DFT results

hybrid DFT (HSE06) run on monoclinic HfO2 (P21/c), Se on O's site, on the O site with 3 Hf neighbours at a mean 2.08 Å, net spin 1 μB at charge +1 and 0 μB at charge 0 (remark: it has rearranged away from the named sites; one charge is never the lowest (negative U); the host also self-traps holes; such barriers missed their lab check, and real ones can be far lower) finished: activation barrier for capture of a hole at charge 0, Marcus model = 0.16 eV
DFT (r2SCAN) run on diamond cubic Si, arsenic–vacancy pair, N↑ − N↓ equivalent to 0 μB at q = +1 and 1 μB at q = 0 (remark: the carrier changes its orbital on the way; such barriers missed their lab check, and real ones can be far lower) finished: Marcus activation energy for electron capture by the defect in charge state +1 = 0.68 eV, classical h⁺ capture barrier (CCD curve crossing, q_initial = 0) = 0.01 eV, activation barrier for capture of a hole at charge 0, Marcus model = 0.01 eV